[MACE-MPA-0+D3(BJ) (machine-learned potential)] Hf2S3Se (P3m1), neutral S interstitial, 24-atom cell, from the pure elements: energy of formation = 1.20 eV
[GGA-PBEsol] CSi2 (Imma): N(E) within ~0.2 eV of EF = 0.292 states/eV per atom